We ran DFT-PBEsol on triclinic Zn3As2O8 in P-1, triclinic (remark: without LO-TO splitting) and found that its highest-frequency Γ mode without LO–TO splitting is 828 cm-1.
When monoclinic Mg2CdZnTe4 in Cm, monoclinic (-0.75% uniaxial strain along [010]) is calculated with DFT-r2SCAN (remark: without LO-TO splitting), the highest-frequency Γ mode without LO–TO splitting is 268 cm-1.